DFT results

Si₀.₅Ge₀.₅(100) (2×1), H-capped on every dimer atom, with 4.9 nm⁻² of the H exchanged for F, recoil ejection of SiF2 from the surface, one run with SiF₂ recoiling as a unit at an initial 5.502 eV along the outward normal, bound to the surface by 2 Si–Si bonds, its Si starting 3.01 Å below the uppermost atom, 1.22 nm² supercell at 0 K / r2SCAN molecular dynamics / SiF₂ height at 13.3 fs relative to its initial position 0.52 Å / SiF₂ height at 28.3 fs relative to its initial position 1.02 Å / SiF₂ height at 47.8 fs relative to its initial position 1.51 Å / SiF₂ height at 89.8 fs relative to its initial position 2.01 Å / SiF₂ height at 269.8 fs relative to its initial position 2.50 Å / SiF₂ height at 383.8 fs relative to its initial position 3.01 Å